r2SCAN+rVV10 shifted to the HSE06 gap run on tetragonal NaNbRb2Te4 (space group I-42m, No. 121) finished: refractive index at long wavelengths = 2.54, electronic permittivity = 6.46, refractive index at 589 nm = 3.11, birefringence at long wavelengths = 0.018, birefringence at 589 nm = 0.064, onset of direct absorption at 1 per μm = 1.58 eV
r2SCAN+rVV10 shifted to the HSE06 gap run on orthorhombic EuHgS4Sn (space group Ama2, No. 40) finished: refractive index at long wavelengths = 2.65, electronic permittivity = 7.01, refractive index at 589 nm = 2.53, birefringence at long wavelengths = 0.347, birefringence at 589 nm = 0.535, onset of direct absorption at 1 per μm = 1.65 eV
r2SCAN+rVV10 shifted to the HSE06 gap run on orthorhombic C5H9N3 (space group P212121, No. 19) finished: refractive index at long wavelengths = 1.71, electronic permittivity = 2.91, refractive index at 589 nm = 1.74, birefringence at long wavelengths = 0.113, birefringence at 589 nm = 0.120, Abbe number = 34
r2SCAN shifted to the HSE06 gap run on monoclinic Ag2AuF6Ga (space group C2/m, No. 12) finished: refractive index at long wavelengths = 1.87, electronic permittivity = 3.50, refractive index at 589 nm = 1.95, birefringence at long wavelengths = 0.244, birefringence at 589 nm = 0.332, Abbe number = 13
r2SCAN shifted to the HSE06 gap run on rhombohedral AgCaO12P3Ti (space group R3c, No. 161) finished: refractive index at long wavelengths = 2.30, electronic permittivity = 5.31, refractive index at 589 nm = 5.26, birefringence at long wavelengths = 0.011, birefringence at 589 nm = 0.196, onset of direct absorption at 1 per μm = 2.14 eV
r2SCAN+U shifted to the HSE06 gap run on La2Mn3Sb3O14 (space group C2/m) finished: refractive index at long wavelengths = 1.98, electronic permittivity = 3.91, refractive index at 589 nm = 2.02, birefringence at long wavelengths = 0.073, birefringence at 589 nm = 0.083, onset of direct absorption at 1 per μm = 2.74 eV
r2SCAN+U shifted to the HSE06 gap run on trigonal F6Mn2Ra (space group P-31m, No. 162) finished: refractive index at long wavelengths = 1.47, electronic permittivity = 2.17, refractive index at 589 nm = 1.48, birefringence at long wavelengths = 0.003, birefringence at 589 nm = 0.003, Abbe number = 77
r2SCAN+rVV10 shifted to the HSE06 gap run on rhombohedral Br8MgPb3 (space group R-3m, No. 166) finished: refractive index at long wavelengths = 2.11, electronic permittivity = 4.46, refractive index at 589 nm = 2.20, birefringence at long wavelengths = 0.091, birefringence at 589 nm = 0.104, Abbe number = 17
r2SCAN shifted to the HSE06 gap with spin–orbit coupling run on monoclinic Br2H2O2PbSr (space group Cm, No. 8) finished: refractive index at long wavelengths = 1.96, electronic permittivity = 3.84, refractive index at 589 nm = 2.03, birefringence at long wavelengths = 0.108, birefringence at 589 nm = 0.136, Abbe number = 19
r2SCAN+U shifted to the HSE06 gap run on trigonal InMnO6Pa (space group P312, No. 149) finished: refractive index at long wavelengths = 2.27, electronic permittivity = 5.14, refractive index at 589 nm = 2.37, birefringence at long wavelengths = 0.010, birefringence at 589 nm = 0.009, Abbe number = 17
r2SCAN shifted to the HSE06 gap run on monoclinic lithium tetrachloroaluminate (space group P21/c, No. 14) finished: refractive index at long wavelengths = 1.63, electronic permittivity = 2.66, refractive index at 589 nm = 1.65, birefringence at long wavelengths = 0.020, birefringence at 589 nm = 0.021, Abbe number = 52
r2SCAN+rVV10 shifted to the HSE06 gap run on monoclinic C10H8CaF4O6 (space group C2/c, No. 15) finished: refractive index at long wavelengths = 1.57, electronic permittivity = 2.46, refractive index at 589 nm = 1.60, birefringence at long wavelengths = 0.175, birefringence at 589 nm = 0.193, Abbe number = 26
r2SCAN+U shifted to the HSE06 gap run on tetragonal CrFeMnO4 (space group P4122, No. 91) finished: refractive index at long wavelengths = 2.23, electronic permittivity = 4.96, refractive index at 589 nm = 2.38, birefringence at long wavelengths = 0.004, birefringence at 589 nm = 0.013, onset of direct absorption at 1 per μm = 2.71 eV
r2SCAN+U shifted to the HSE06 gap run on MgCoP4O12 (space group C2/c) finished: refractive index at long wavelengths = 1.61, electronic permittivity = 2.58, refractive index at 589 nm = 1.62, birefringence at long wavelengths = 0.027, birefringence at 589 nm = 0.029, Abbe number = 77
r2SCAN+rVV10 shifted to the HSE06 gap run on monoclinic Cl5CsMgZn (space group C2/c, No. 15) finished: refractive index at long wavelengths = 1.68, electronic permittivity = 2.84, refractive index at 589 nm = 1.71, birefringence at long wavelengths = 0.021, birefringence at 589 nm = 0.024, Abbe number = 46
r2SCAN+rVV10 shifted to the HSE06 gap run on rhombohedral SbSiTe3 (space group R-3, No. 148) finished: refractive index at long wavelengths = 4.06, electronic permittivity = 16.5, refractive index at 589 nm = 4.64, birefringence at long wavelengths = 0.408, birefringence at 589 nm = 0.196, onset of direct absorption at 1 per μm = 1.19 eV
r2SCAN shifted to the HSE06 gap with spin–orbit coupling run on orthorhombic AuFrPo (space group Pmma, No. 51) finished: refractive index at long wavelengths = 2.75, electronic permittivity = 7.55, refractive index at 589 nm = 3.50, birefringence at long wavelengths = 0.804, birefringence at 589 nm = 1.771, onset of direct absorption at 1 per μm = 1.33 eV
r2SCAN+rVV10 shifted to the HSE06 gap run on monoclinic ErK2NdTe4 (space group P2/m, No. 10) finished: refractive index at long wavelengths = 2.51, electronic permittivity = 6.31, refractive index at 589 nm = 2.84, birefringence at long wavelengths = 0.186, birefringence at 589 nm = 0.348, onset of direct absorption at 1 per μm = 2.64 eV
r2SCAN shifted to the HSE06 gap with spin–orbit coupling run on triclinic bismuth tantalate finished: refractive index at long wavelengths = 2.32, electronic permittivity = 5.39, refractive index at 589 nm = 2.41, birefringence at long wavelengths = 0.089, birefringence at 589 nm = 0.101, Abbe number = 20
r2SCAN+rVV10 shifted to the HSE06 gap run on cubic AsAuBaSr (space group F-43m, No. 216) finished: refractive index at long wavelengths = 4.03, electronic permittivity = 16.2, refractive index at 589 nm = 2.96, onset of direct absorption at 1 per μm = 1.25 eV, computed onset above band gap = 0.40 eV, onset of direct absorption at 10 per μm = 1.28 eV
r2SCAN+rVV10 shifted to the HSE06 gap run on monoclinic IO5V (space group Cc, No. 9) finished: refractive index at long wavelengths = 2.25, electronic permittivity = 5.06, refractive index at 589 nm = 2.36, birefringence at long wavelengths = 0.317, birefringence at 589 nm = 0.375, Abbe number = 15
r2SCAN+rVV10 shifted to the HSE06 gap run on orthorhombic BaCuLaSTe2 (space group Cmcm, No. 63) finished: refractive index at long wavelengths = 2.73, electronic permittivity = 7.48, refractive index at 589 nm = 3.12, birefringence at long wavelengths = 0.020, birefringence at 589 nm = 0.157, onset of direct absorption at 1 per μm = 2.06 eV
r2SCAN+rVV10 shifted to the HSE06 gap run on monoclinic Ce2Rb2Se6Zr (space group C2/m, No. 12) finished: refractive index at long wavelengths = 2.14, electronic permittivity = 4.56, refractive index at 589 nm = 2.22, birefringence at long wavelengths = 0.161, birefringence at 589 nm = 0.198, onset of direct absorption at 1 per μm = 2.83 eV
r2SCAN shifted to the HSE06 gap with spin–orbit coupling run on CaYbI4 (space group C2/m) finished: refractive index at long wavelengths = 1.92, electronic permittivity = 3.68, refractive index at 589 nm = 2.01, birefringence at long wavelengths = 0.084, birefringence at 589 nm = 0.150, onset of direct absorption at 1 per μm = 2.63 eV